Relaxed structures from a DFT study of In at the Σ27 (115)[1-10] symmetric tilt grain boundary in fcc Cu

They can include metastable forms and reference structures, such as a clean host or a free molecule. Learned potentials proposed many of the starting structures, and made any amorphous part.

A periodic cell (Cu215In), relaxed in r2SCAN with the first 30 atoms held:
216
Lattice="7.5851 0 0 0 13.1378 0 0 0 24.9664" pbc="T T T"
Cu 0 7.559 0.283
Cu 2.528 7.559 0.283
Cu 5.057 7.559 0.283
Cu 1.264 2.945 0.716
Cu 3.793 2.945 0.716
Cu 6.321 2.945 0.716
Cu 1.264 5.498 1.005
Cu 3.793 5.498 1.005
Cu 6.321 5.498 1.005
Cu 0 10.713 0.956
Cu 2.528 10.713 0.956
Cu 5.057 10.713 0.956
Cu 1.264 12.79 1.396
Cu 3.793 12.79 1.396
Cu 6.321 12.79 1.396
Cu 1.264 6.221 23.57
Cu 3.793 6.221 23.57
Cu 6.321 6.221 23.57
Cu 0 4.144 24.01
Cu 2.528 4.144 24.01
Cu 5.057 4.144 24.01
Cu 1.264 12.067 23.961
Cu 3.793 12.067 23.961
Cu 6.321 12.067 23.961
Cu 1.264 9.514 24.25
Cu 3.793 9.514 24.25
Cu 6.321 9.514 24.25
Cu 0 0.99 24.683
Cu 2.528 0.99 24.683
Cu 5.057 0.99 24.683
Cu 1.262 8.731 2.002
Cu 3.791 8.73 2.003
Cu 6.319 8.731 2.003
Cu 0.003 1.592 2.287
Cu 2.531 1.592 2.287
Cu 5.06 1.592 2.287
Cu 2.527 4.09 2.629
Cu 5.055 4.09 2.63
Cu 7.583 4.09 2.629
Cu 2.523 6.682 2.981
Cu 5.052 6.683 2.982
Cu 7.58 6.683 2.982
Cu 1.263 10.982 3.097
Cu 3.792 10.982 3.097
Cu 6.32 10.982 3.097
Cu 1.266 0.139 3.819
Cu 3.794 0.139 3.819
Cu 6.323 0.139 3.819
Cu 2.522 9.121 4.11
Cu 5.052 9.121 4.11
Cu 7.58 9.121 4.112
Cu 1.261 2.552 4.233
Cu 3.79 2.553 4.233
Cu 6.319 2.552 4.233
Cu 1.258 4.985 4.593
Cu 3.786 4.986 4.594
Cu 6.315 4.985 4.593
Cu 1.253 7.336 5.208
Cu 3.781 7.337 5.208
Cu 6.309 7.337 5.208
Cu 2.525 11.649 5.179
Cu 5.054 11.649 5.179
Cu 7.582 11.649 5.179
Cu 2.522 0.932 5.808
Cu 5.053 0.932 5.808
Cu 7.58 0.929 5.811
Cu 1.254 9.825 6.142
Cu 3.783 9.822 6.134
Cu 6.311 9.824 6.141
Cu 2.517 3.319 6.237
Cu 5.048 3.319 6.237
Cu 7.575 3.316 6.238
Cu 2.514 5.698 6.661
Cu 5.042 5.698 6.661
Cu 7.571 5.695 6.66
Cu 3.784 12.43 7.248
Cu 2.512 8.096 7.288
Cu 5.039 8.096 7.288
Cu 7.568 8.092 7.286
Cu 1.258 12.421 7.252
Cu 6.31 12.421 7.251
Cu 1.252 1.657 7.864
Cu 3.78 1.664 7.858
Cu 6.307 1.658 7.864
Cu 1.245 4.082 8.25
Cu 3.775 4.09 8.247
Cu 6.304 4.083 8.249
Cu 2.525 10.549 8.163
Cu 5.032 10.549 8.162
Cu 7.57 10.547 8.17
Cu 1.242 6.477 8.666
Cu 3.771 6.488 8.67
Cu 6.3 6.478 8.666
Cu 1.243 8.764 9.356
Cu 3.771 8.784 9.364
Cu 6.299 8.764 9.356
Cu 2.516 13.134 9.443
Cu 5.038 13.134 9.443
Cu 7.569 13.13 9.413
Cu 2.515 2.549 9.836
Cu 5.035 2.549 9.837
Cu 7.567 2.543 9.847
Cu 2.505 5.048 10.211
Cu 5.032 5.048 10.211
Cu 7.561 5.048 10.211
Cu 1.296 11.049 10.221
Cu 6.252 11.047 10.222
Cu 3.775 11.081 10.291
Cu 1.246 7.011 11.107
Cu 3.773 7.011 11.1
Cu 6.3 7.011 11.107
Cu 3.776 1.09 11.47
Cu 1.29 1.171 11.492
Cu 6.26 1.171 11.492
Cu 2.507 9.128 11.477
Cu 5.032 9.127 11.478
Cu 7.562 9.124 11.48
Cu 3.768 3.647 11.755
Cu 1.24 3.67 11.768
Cu 6.296 3.67 11.768
In 7.566 12.099 12.146
Cu 2.562 12.094 12.177
Cu 4.985 12.092 12.179
Cu 2.517 5.606 12.752
Cu 5.033 5.607 12.752
Cu 7.567 5.607 12.751
Cu 1.263 10.08 13.317
Cu 3.767 10.149 13.269
Cu 6.271 10.081 13.316
Cu 2.51 2.488 13.456
Cu 5.029 2.487 13.456
Cu 7.562 2.469 13.452
Cu 1.251 7.611 13.541
Cu 3.779 7.648 13.516
Cu 6.307 7.612 13.541
Cu 1.287 0.404 13.915
Cu 3.775 0.376 13.859
Cu 6.263 0.403 13.917
Cu 1.247 4.472 14.527
Cu 3.776 4.471 14.531
Cu 6.304 4.472 14.527
Cu 2.507 11.565 14.784
Cu 5.03 11.565 14.784
Cu 7.562 11.55 14.823
Cu 2.52 9.04 15.187
Cu 5.031 9.039 15.187
Cu 7.568 9.028 15.192
Cu 2.518 6.48 15.537
Cu 5.042 6.48 15.537
Cu 7.572 6.473 15.547
Cu 1.24 2.204 15.587
Cu 3.771 2.192 15.575
Cu 6.301 2.204 15.587
Cu 1.24 13.034 16.316
Cu 3.767 13.035 16.298
Cu 6.295 13.033 16.317
Cu 2.516 4.024 16.665
Cu 5.041 4.024 16.666
Cu 7.571 4.028 16.667
Cu 1.252 10.617 16.745
Cu 3.775 10.623 16.744
Cu 6.297 10.617 16.745
Cu 1.255 8.178 17.142
Cu 3.781 8.182 17.144
Cu 6.308 8.177 17.142
Cu 2.512 1.533 17.657
Cu 5.035 1.532 17.657
Cu 7.566 1.532 17.661
Cu 1.259 5.816 17.753
Cu 3.786 5.818 17.751
Cu 6.312 5.816 17.754
Cu 2.514 12.256 18.308
Cu 5.037 12.256 18.308
Cu 7.568 12.252 18.31
Cu 1.255 3.298 18.731
Cu 3.782 3.299 18.732
Cu 6.31 3.298 18.731
Cu 2.519 9.87 18.75
Cu 5.046 9.87 18.75
Cu 7.575 9.867 18.745
Cu 2.526 7.478 19.184
Cu 5.054 7.478 19.184
Cu 7.582 7.476 19.183
Cu 1.251 0.771 19.736
Cu 3.779 0.773 19.738
Cu 6.307 0.771 19.736
Cu 2.527 5.058 19.818
Cu 5.055 5.058 19.818
Cu 7.583 5.057 19.818
Cu 1.256 11.551 20.372
Cu 3.784 11.553 20.374
Cu 6.312 11.551 20.372
Cu 1.261 9.113 20.745
Cu 3.79 9.114 20.746
Cu 6.319 9.113 20.745
Cu 2.522 2.575 20.797
Cu 5.052 2.575 20.797
Cu 7.579 2.575 20.796
Cu 1.27 6.697 21.163
Cu 3.798 6.697 21.163
Cu 6.327 6.697 21.163
Cu 1.264 4.401 21.885
Cu 3.792 4.401 21.885
Cu 6.321 4.401 21.885
Cu 2.522 0.11 21.967
Cu 5.051 0.11 21.967
Cu 7.579 0.11 21.966
Cu 2.525 10.658 22.337
Cu 5.054 10.658 22.337
Cu 7.582 10.658 22.336
Cu 0.004 8.16 22.685
Cu 2.532 8.16 22.684
Cu 5.061 8.16 22.684
Cu 1.262 2.147 22.933
Cu 3.79 2.147 22.933
Cu 6.319 2.147 22.933

A periodic cell (Cu215In), relaxed in r2SCAN with the first 30 atoms held:
216
Lattice="7.5851 0 0 0 13.1378 0 0 0 24.9664" pbc="T T T"
Cu 0 7.559 0.283
Cu 2.528 7.559 0.283
Cu 5.057 7.559 0.283
Cu 1.264 2.945 0.716
Cu 3.793 2.945 0.716
Cu 6.321 2.945 0.716
Cu 1.264 5.498 1.005
Cu 3.793 5.498 1.005
Cu 6.321 5.498 1.005
Cu 0 10.713 0.956
Cu 2.528 10.713 0.956
Cu 5.057 10.713 0.956
Cu 1.264 12.79 1.396
Cu 3.793 12.79 1.396
Cu 6.321 12.79 1.396
Cu 1.264 6.221 23.57
Cu 3.793 6.221 23.57
Cu 6.321 6.221 23.57
Cu 0 4.144 24.01
Cu 2.528 4.144 24.01
Cu 5.057 4.144 24.01
Cu 1.264 12.067 23.961
Cu 3.793 12.067 23.961
Cu 6.321 12.067 23.961
Cu 1.264 9.514 24.25
Cu 3.793 9.514 24.25
Cu 6.321 9.514 24.25
Cu 0 0.99 24.683
Cu 2.528 0.99 24.683
Cu 5.057 0.99 24.683
Cu 1.262 8.723 2.029
Cu 3.79 8.723 2.029
Cu 6.319 8.723 2.029
Cu 0.003 1.594 2.283
Cu 2.53 1.594 2.282
Cu 5.061 1.594 2.282
Cu 2.525 4.097 2.632
Cu 5.056 4.097 2.632
Cu 7.583 4.096 2.633
Cu 2.522 6.688 3.001
Cu 5.051 6.689 3.001
Cu 7.579 6.687 3.002
Cu 1.264 10.977 3.083
Cu 3.791 10.976 3.082
Cu 6.319 10.977 3.082
Cu 1.265 0.135 3.805
Cu 3.794 0.133 3.799
Cu 6.322 0.135 3.805
Cu 1.26 2.555 4.225
Cu 3.789 2.556 4.216
Cu 6.318 2.555 4.224
Cu 2.523 9.15 4.162
Cu 5.051 9.149 4.162
Cu 7.579 9.148 4.161
Cu 1.257 4.997 4.6
Cu 3.785 4.998 4.595
Cu 6.315 4.997 4.601
Cu 7.582 11.633 5.147
Cu 1.251 7.356 5.237
Cu 3.78 7.356 5.236
Cu 6.308 7.356 5.237
Cu 2.527 11.636 5.151
Cu 5.051 11.636 5.151
Cu 2.532 0.922 5.777
Cu 5.041 0.922 5.776
Cu 7.579 0.921 5.783
Cu 2.524 3.321 6.217
Cu 5.038 3.321 6.217
Cu 7.573 3.32 6.227
Cu 1.255 9.867 6.226
Cu 3.782 9.871 6.23
Cu 6.31 9.868 6.226
Cu 2.517 5.707 6.668
Cu 5.038 5.708 6.668
Cu 7.57 5.71 6.672
Cu 1.257 12.394 7.209
Cu 3.783 12.407 7.226
Cu 6.31 12.393 7.209
Cu 2.512 8.112 7.324
Cu 5.038 8.113 7.324
Cu 7.567 8.115 7.326
Cu 1.294 1.629 7.794
Cu 6.263 1.627 7.794
Cu 3.779 1.636 7.851
Cu 1.274 4.103 8.217
Cu 3.774 4.065 8.249
Cu 6.274 4.102 8.217
Cu 2.513 10.599 8.293
Cu 5.042 10.599 8.294
Cu 7.57 10.588 8.29
Cu 1.246 6.485 8.686
Cu 3.771 6.47 8.683
Cu 6.295 6.485 8.685
Cu 1.244 8.778 9.402
Cu 3.772 8.776 9.398
Cu 6.3 8.778 9.402
Cu 7.569 12.957 9.413
Cu 2.514 13.068 9.442
Cu 5.04 13.066 9.442
Cu 2.569 2.498 9.878
Cu 4.979 2.496 9.88
In 7.567 2.464 9.889
Cu 2.506 5.009 10.227
Cu 5.03 5.008 10.228
Cu 7.561 5.074 10.248
Cu 1.253 11.035 10.434
Cu 6.298 11.034 10.435
Cu 3.775 11.051 10.418
Cu 1.257 6.983 11.114
Cu 3.773 6.975 11.104
Cu 6.289 6.983 11.114
Cu 3.774 1.02 11.5
Cu 2.51 9.072 11.531
Cu 5.031 9.074 11.53
Cu 7.563 9.063 11.534
Cu 1.295 0.978 11.551
Cu 6.253 0.977 11.551
Cu 3.768 3.646 11.823
Cu 1.263 3.703 11.878
Cu 6.273 3.701 11.877
Cu 2.517 12.077 12.253
Cu 5.03 12.077 12.253
Cu 7.567 12.086 12.251
Cu 2.519 5.639 12.796
Cu 5.03 5.638 12.796
Cu 7.567 5.651 12.804
Cu 1.24 10.168 13.269
Cu 3.768 10.164 13.276
Cu 6.297 10.168 13.27
Cu 7.562 2.374 13.441
Cu 2.509 2.378 13.454
Cu 5.029 2.377 13.454
Cu 1.252 7.669 13.521
Cu 3.778 7.668 13.516
Cu 6.304 7.669 13.521
Cu 1.245 0.31 13.924
Cu 3.773 0.313 13.906
Cu 6.302 0.31 13.924
Cu 1.247 4.399 14.502
Cu 3.776 4.396 14.502
Cu 6.304 4.399 14.501
Cu 2.504 11.531 14.828
Cu 5.032 11.531 14.828
Cu 7.561 11.529 14.828
Cu 2.512 9.038 15.174
Cu 5.041 9.039 15.175
Cu 7.569 9.039 15.173
Cu 2.516 6.444 15.496
Cu 5.044 6.444 15.497
Cu 7.573 6.447 15.498
Cu 1.24 2.155 15.586
Cu 3.769 2.152 15.588
Cu 6.299 2.154 15.586
Cu 1.238 13.004 16.341
Cu 3.767 13.004 16.335
Cu 6.296 13.004 16.341
Cu 2.513 3.997 16.649
Cu 5.042 3.997 16.648
Cu 7.57 3.998 16.649
Cu 1.247 10.591 16.764
Cu 3.775 10.591 16.764
Cu 6.303 10.591 16.764
Cu 3.782 8.15 17.119
Cu 1.254 8.151 17.119
Cu 6.311 8.15 17.119
Cu 2.509 1.514 17.669
Cu 5.037 1.514 17.669
Cu 7.566 1.514 17.669
Cu 1.258 5.794 17.731
Cu 3.786 5.793 17.731
Cu 6.314 5.794 17.731
Cu 2.511 12.233 18.328
Cu 5.038 12.233 18.328
Cu 7.567 12.232 18.33
Cu 1.254 3.291 18.723
Cu 3.782 3.291 18.723
Cu 6.31 3.291 18.723
Cu 2.519 9.846 18.755
Cu 5.047 9.845 18.755
Cu 7.575 9.845 18.755
Cu 2.526 7.458 19.169
Cu 5.054 7.458 19.168
Cu 7.583 7.458 19.169
Cu 1.25 0.76 19.746
Cu 3.778 0.761 19.746
Cu 6.307 0.76 19.746
Cu 2.527 5.05 19.811
Cu 5.055 5.05 19.811
Cu 7.583 5.05 19.811
Cu 1.255 11.538 20.384
Cu 3.783 11.538 20.384
Cu 6.311 11.538 20.384
Cu 1.262 9.1 20.747
Cu 3.79 9.1 20.747
Cu 6.318 9.099 20.747
Cu 2.522 2.573 20.792
Cu 5.051 2.573 20.792
Cu 7.579 2.573 20.792
Cu 1.27 6.691 21.159
Cu 3.798 6.691 21.158
Cu 6.327 6.69 21.158
Cu 1.264 4.399 21.884
Cu 3.792 4.399 21.884
Cu 6.321 4.399 21.884
Cu 2.521 0.104 21.971
Cu 5.05 0.105 21.97
Cu 7.578 0.105 21.97
Cu 2.525 10.65 22.342
Cu 5.054 10.65 22.342
Cu 7.582 10.65 22.342
Cu 0.004 8.154 22.685
Cu 2.533 8.154 22.686
Cu 5.061 8.154 22.685
Cu 1.262 2.146 22.931
Cu 3.79 2.145 22.931
Cu 6.318 2.146 22.931

A periodic cell (Cu215In), relaxed in r2SCAN with the first 30 atoms held:
216
Lattice="7.5851 0 0 0 13.1378 0 0 0 24.9664" pbc="T T T"
Cu 0 7.559 0.283
Cu 2.528 7.559 0.283
Cu 5.057 7.559 0.283
Cu 1.264 2.945 0.716
Cu 3.793 2.945 0.716
Cu 6.321 2.945 0.716
Cu 1.264 5.498 1.005
Cu 3.793 5.498 1.005
Cu 6.321 5.498 1.005
Cu 0 10.713 0.956
Cu 2.528 10.713 0.956
Cu 5.057 10.713 0.956
Cu 1.264 12.79 1.396
Cu 3.793 12.79 1.396
Cu 6.321 12.79 1.396
Cu 1.264 6.221 23.57
Cu 3.793 6.221 23.57
Cu 6.321 6.221 23.57
Cu 0 4.144 24.01
Cu 2.528 4.144 24.01
Cu 5.057 4.144 24.01
Cu 1.264 12.067 23.961
Cu 3.793 12.067 23.961
Cu 6.321 12.067 23.961
Cu 1.264 9.514 24.25
Cu 3.793 9.514 24.25
Cu 6.321 9.514 24.25
Cu 0 0.99 24.683
Cu 2.528 0.99 24.683
Cu 5.057 0.99 24.683
Cu 1.262 8.733 2.016
Cu 3.79 8.732 2.017
Cu 6.319 8.733 2.016
Cu 0.003 1.599 2.281
Cu 2.531 1.598 2.28
Cu 5.06 1.598 2.28
Cu 2.525 4.101 2.628
Cu 5.056 4.101 2.628
Cu 7.583 4.102 2.63
Cu 2.522 6.695 2.987
Cu 5.053 6.695 2.987
Cu 7.58 6.695 2.991
Cu 1.264 10.989 3.087
Cu 3.792 10.988 3.088
Cu 6.32 10.989 3.087
Cu 1.266 0.154 3.808
Cu 3.794 0.154 3.807
Cu 6.323 0.154 3.807
Cu 2.521 9.15 4.137
Cu 5.053 9.15 4.138
Cu 7.579 9.149 4.137
Cu 1.261 2.571 4.22
Cu 3.79 2.571 4.214
Cu 6.319 2.572 4.22
Cu 1.255 5.009 4.596
Cu 3.785 5.01 4.584
Cu 6.315 5.01 4.596
Cu 7.582 11.663 5.15
Cu 1.25 7.362 5.225
Cu 3.78 7.364 5.212
Cu 6.31 7.363 5.225
Cu 2.525 11.668 5.152
Cu 5.054 11.668 5.152
Cu 2.525 0.962 5.787
Cu 5.05 0.961 5.787
Cu 7.58 0.957 5.786
Cu 2.526 3.347 6.214
Cu 5.037 3.347 6.212
Cu 7.574 3.344 6.222
Cu 1.253 9.879 6.18
Cu 3.783 9.887 6.175
Cu 6.312 9.879 6.18
Cu 2.521 5.727 6.659
Cu 5.032 5.727 6.659
Cu 7.569 5.725 6.682
Cu 1.257 12.446 7.198
Cu 6.311 12.446 7.198
Cu 3.784 12.458 7.207
Cu 2.521 8.146 7.288
Cu 5.031 8.146 7.288
Cu 7.568 8.139 7.304
Cu 1.253 1.678 7.84
Cu 3.779 1.697 7.848
Cu 6.304 1.677 7.84
Cu 1.283 4.086 8.211
Cu 6.261 4.085 8.211
Cu 2.516 10.629 8.219
Cu 5.041 10.629 8.219
Cu 7.571 10.629 8.22
Cu 3.772 4.107 8.257
Cu 1.299 6.548 8.658
Cu 3.771 6.519 8.685
Cu 6.244 6.547 8.659
Cu 2.512 0.01 9.377
Cu 5.041 0.009 9.376
Cu 1.246 8.846 9.364
Cu 3.773 8.833 9.362
Cu 6.301 8.846 9.364
Cu 7.569 13.113 9.363
Cu 7.566 2.431 9.867
Cu 2.511 2.523 9.873
Cu 5.035 2.522 9.873
Cu 2.561 5.048 10.262
Cu 4.977 5.047 10.262
In 7.562 5.044 10.271
Cu 1.248 11.163 10.321
Cu 3.775 11.169 10.312
Cu 6.301 11.163 10.321
Cu 3.777 7.08 11.119
Cu 1.292 7.128 11.154
Cu 6.261 7.13 11.155
Cu 1.252 0.958 11.46
Cu 3.775 0.983 11.46
Cu 6.299 0.957 11.46
Cu 2.516 9.239 11.462
Cu 5.026 9.24 11.461
Cu 7.564 9.228 11.464
Cu 3.768 3.592 11.825
Cu 1.279 3.548 11.86
Cu 6.257 3.547 11.86
Cu 2.513 12.017 12.236
Cu 5.035 12.017 12.237
Cu 7.566 12.015 12.239
Cu 2.514 5.611 12.76
Cu 5.04 5.611 12.759
Cu 7.57 5.641 12.848
Cu 1.242 10.116 13.313
Cu 3.769 10.115 13.319
Cu 6.295 10.115 13.314
Cu 2.517 2.311 13.456
Cu 5.02 2.311 13.456
Cu 7.561 2.316 13.451
Cu 3.779 7.63 13.535
Cu 1.256 7.639 13.562
Cu 6.301 7.638 13.564
Cu 1.245 0.262 13.885
Cu 3.773 0.257 13.886
Cu 6.301 0.263 13.885
Cu 1.258 4.352 14.483
Cu 3.778 4.362 14.473
Cu 6.298 4.352 14.483
Cu 2.502 11.504 14.838
Cu 5.033 11.504 14.838
Cu 7.56 11.504 14.835
Cu 2.516 9.004 15.203
Cu 5.037 9.004 15.203
Cu 7.569 9.008 15.204
Cu 2.519 6.404 15.505
Cu 5.044 6.403 15.505
Cu 7.575 6.401 15.51
Cu 1.241 2.119 15.577
Cu 3.769 2.122 15.582
Cu 6.297 2.119 15.578
Cu 1.238 12.981 16.331
Cu 3.767 12.982 16.331
Cu 6.296 12.981 16.331
Cu 2.515 3.973 16.635
Cu 5.041 3.973 16.636
Cu 7.571 3.971 16.634
Cu 1.248 10.568 16.773
Cu 3.776 10.569 16.774
Cu 6.304 10.568 16.773
Cu 1.254 8.12 17.134
Cu 3.782 8.121 17.137
Cu 6.31 8.12 17.134
Cu 2.508 1.494 17.664
Cu 5.038 1.494 17.664
Cu 7.566 1.494 17.663
Cu 1.258 5.763 17.738
Cu 3.786 5.764 17.739
Cu 6.314 5.763 17.738
Cu 2.511 12.217 18.326
Cu 5.039 12.217 18.326
Cu 7.568 12.217 18.325
Cu 1.254 3.275 18.716
Cu 3.782 3.274 18.717
Cu 6.311 3.274 18.716
Cu 2.519 9.827 18.76
Cu 5.048 9.827 18.76
Cu 7.576 9.827 18.76
Cu 2.526 7.437 19.178
Cu 5.054 7.437 19.177
Cu 7.583 7.437 19.176
Cu 1.25 0.749 19.743
Cu 3.779 0.749 19.743
Cu 6.307 0.749 19.742
Cu 2.527 5.031 19.818
Cu 5.055 5.03 19.818
Cu 7.583 5.03 19.818
Cu 1.255 11.527 20.381
Cu 3.784 11.527 20.381
Cu 6.312 11.527 20.381
Cu 2.522 2.561 20.79
Cu 5.051 2.561 20.79
Cu 7.579 2.561 20.79
Cu 1.262 9.089 20.751
Cu 3.791 9.089 20.751
Cu 6.319 9.089 20.751
Cu 1.269 6.678 21.164
Cu 3.798 6.678 21.164
Cu 6.326 6.678 21.163
Cu 1.264 4.388 21.887
Cu 3.792 4.387 21.888
Cu 6.321 4.388 21.887
Cu 2.521 0.098 21.967
Cu 5.05 0.098 21.966
Cu 7.578 0.098 21.967
Cu 2.526 10.647 22.342
Cu 5.054 10.647 22.342
Cu 7.582 10.647 22.342
Cu 0.004 8.151 22.687
Cu 2.533 8.151 22.687
Cu 5.061 8.151 22.687
Cu 1.262 2.139 22.93
Cu 3.79 2.138 22.93
Cu 6.318 2.138 22.929

A slab (Cu215In), relaxed in r2SCAN with the first 30 atoms held:
216
Lattice="7.5851 0 0 0 13.1378 0 0 0 37.52" pbc="T T F"
Cu 1.266 6.223 17.369
Cu 3.794 6.223 17.369
Cu 6.323 6.223 17.369
Cu 1.266 12.188 17.697
Cu 3.794 12.188 17.697
Cu 6.323 12.188 17.697
Cu 0.002 4.132 17.846
Cu 2.53 4.132 17.846
Cu 5.058 4.132 17.846
Cu 1.266 9.626 17.923
Cu 3.794 9.626 17.923
Cu 6.323 9.626 17.923
Cu 0.002 1.092 18.563
Cu 2.53 1.092 18.563
Cu 5.058 1.092 18.563
Cu 0.002 7.661 18.952
Cu 2.53 7.661 18.952
Cu 5.058 7.661 18.952
Cu 1.266 3.057 19.593
Cu 3.794 3.057 19.593
Cu 6.323 3.057 19.593
Cu 0.002 10.701 19.669
Cu 2.53 10.701 19.669
Cu 5.058 10.701 19.669
Cu 1.266 5.619 19.819
Cu 3.794 5.619 19.819
Cu 6.323 5.619 19.819
Cu 1.266 12.792 20.146
Cu 3.794 12.792 20.146
Cu 6.323 12.792 20.146
Cu 2.512 5.336 6.495
Cu 5.04 5.336 6.495
Cu 7.568 5.336 6.495
Cu 1.251 9.744 7.048
Cu 3.779 9.744 7.048
Cu 6.307 9.744 7.047
Cu 2.514 2.807 7.161
Cu 5.042 2.807 7.161
Cu 7.571 2.807 7.161
Cu 1.255 0.559 7.466
Cu 3.783 0.559 7.466
Cu 6.312 0.559 7.466
Cu 1.249 7.219 7.537
Cu 3.777 7.219 7.537
Cu 6.306 7.219 7.537
Cu 2.514 11.552 8.201
Cu 5.042 11.551 8.202
Cu 7.571 11.552 8.201
Cu 1.248 4.644 8.418
Cu 3.777 4.643 8.418
Cu 6.305 4.644 8.418
Cu 2.516 8.922 8.935
Cu 5.044 8.922 8.934
Cu 7.572 8.922 8.935
Cu 1.248 2.262 9.215
Cu 3.776 2.262 9.215
Cu 6.304 2.262 9.215
Cu 2.515 6.474 9.624
Cu 5.043 6.474 9.624
Cu 7.572 6.474 9.624
Cu 1.249 13.013 9.818
Cu 3.778 13.013 9.818
Cu 6.306 13.013 9.818
Cu 1.256 10.633 10.333
Cu 3.784 10.633 10.334
Cu 6.312 10.634 10.334
Cu 2.515 4.001 10.491
Cu 5.043 4.001 10.491
Cu 7.571 4.001 10.49
Cu 1.255 8.224 10.974
Cu 3.784 8.224 10.974
Cu 6.312 8.224 10.974
Cu 2.517 1.517 11.254
Cu 5.045 1.517 11.254
Cu 7.573 1.517 11.254
Cu 1.257 5.775 11.681
Cu 3.786 5.775 11.681
Cu 6.314 5.775 11.68
Cu 2.521 12.275 11.888
Cu 5.049 12.275 11.888
Cu 7.577 12.275 11.888
Cu 2.526 9.914 12.442
Cu 5.054 9.914 12.443
Cu 7.582 9.914 12.442
Cu 1.258 3.222 12.521
Cu 3.787 3.222 12.522
Cu 6.315 3.222 12.522
Cu 2.527 7.496 12.997
Cu 5.055 7.496 12.997
Cu 7.583 7.496 12.996
Cu 1.256 0.789 13.368
Cu 3.784 0.789 13.368
Cu 6.313 0.789 13.368
Cu -0.001 4.985 13.67
Cu 2.528 4.985 13.67
Cu 5.056 4.985 13.67
Cu 1.263 11.583 14.011
Cu 3.791 11.583 14.012
Cu 6.319 11.583 14.011
Cu 1.267 9.148 14.482
Cu 3.795 9.149 14.481
Cu 6.324 9.148 14.481
Cu 2.525 2.527 14.599
Cu 5.054 2.526 14.599
Cu 7.582 2.527 14.599
Cu 1.268 6.678 14.953
Cu 3.797 6.678 14.954
Cu 6.325 6.678 14.954
Cu 2.524 0.13 15.626
Cu 5.052 0.13 15.627
Cu 7.581 0.13 15.626
Cu 1.265 4.364 15.723
Cu 3.793 4.364 15.724
Cu 6.321 4.363 15.724
Cu 0.001 10.745 16.03
Cu 2.529 10.745 16.029
Cu 5.058 10.745 16.03
Cu 0.006 8.187 16.425
Cu 2.534 8.187 16.424
Cu 5.063 8.187 16.424
Cu 1.263 2.101 16.737
Cu 3.791 2.1 16.736
Cu 6.319 2.1 16.736
Cu 1.262 8.669 20.778
Cu 3.791 8.669 20.78
Cu 6.319 8.669 20.78
Cu 0.006 1.617 21.09
Cu 2.535 1.617 21.09
Cu 5.063 1.618 21.091
Cu 0.001 4.177 21.486
Cu 2.529 4.177 21.486
Cu 5.057 4.176 21.483
Cu 1.265 10.932 21.791
Cu 3.794 10.931 21.791
Cu 6.322 10.931 21.791
Cu 2.522 6.7 21.893
Cu 5.051 6.7 21.888
Cu 7.58 6.7 21.893
Cu 1.269 0.107 22.561
Cu 3.798 0.107 22.562
Cu 6.325 0.107 22.561
Cu 2.525 9.095 22.917
Cu 5.054 9.095 22.92
Cu 7.583 9.095 22.917
Cu 1.267 2.579 23.032
Cu 3.794 2.579 23.034
Cu 6.324 2.579 23.033
Cu 1.262 5.018 23.504
Cu 3.792 5.016 23.5
Cu 6.317 5.016 23.499
Cu 5.057 11.549 23.846
Cu 0 11.551 23.843
Cu 2.528 11.55 23.843
Cu 1.256 7.361 24.159
Cu 3.784 7.359 24.151
Cu 6.313 7.359 24.151
Cu -0.001 0.925 24.517
Cu 2.526 0.926 24.517
Cu 5.056 0.927 24.517
Cu 1.259 9.789 25
Cu 3.786 9.788 24.999
Cu 6.318 9.788 24.998
Cu 0 3.348 25.07
Cu 2.525 3.348 25.069
Cu 5.055 3.349 25.069
Cu 2.521 5.708 25.627
Cu 5.047 5.71 25.63
Cu 7.574 5.708 25.629
Cu 1.258 12.34 25.833
Cu 3.787 12.344 25.831
Cu 6.315 12.345 25.83
Cu 2.516 8.086 26.279
Cu 5.045 8.088 26.268
Cu 7.574 8.086 26.28
Cu 1.256 1.656 26.536
Cu 3.784 1.656 26.536
Cu 6.313 1.657 26.536
Cu 2.518 10.574 27.029
Cu 5.045 10.573 27.026
Cu 7.571 10.574 27.03
Cu 1.254 4.065 27.179
Cu 3.784 4.063 27.174
Cu 6.311 4.063 27.172
Cu 1.248 6.445 27.712
Cu 3.774 6.443 27.708
Cu 6.305 6.443 27.708
Cu 2.514 13.048 27.884
Cu 5.045 13.047 27.882
Cu 7.573 13.047 27.884
Cu 1.25 8.836 28.317
Cu 3.776 8.834 28.311
Cu 6.309 8.834 28.311
Cu 2.517 2.353 28.578
Cu 5.045 2.354 28.577
Cu 7.573 2.353 28.578
Cu 1.248 11.224 29.102
Cu 3.777 11.227 29.098
Cu 6.305 11.226 29.098
Cu 2.534 4.92 29.297
Cu 7.55 4.922 29.3
Cu 5.043 4.952 29.312
Cu 1.248 0.65 29.972
Cu 3.78 0.642 29.971
Cu 6.303 0.642 29.973
Cu 3.84 7.124 30.066
Cu 6.263 7.124 30.065
Cu 2.535 9.429 30.384
Cu 5.043 9.393 30.362
Cu 7.551 9.427 30.383
Cu 1.25 3.147 30.485
Cu 3.785 3.136 30.486
Cu 6.302 3.136 30.486
In 1.26 7.005 30.521
Cu 2.511 11.921 31.031
Cu 5.04 11.9 31.03
Cu 7.569 11.919 31.031
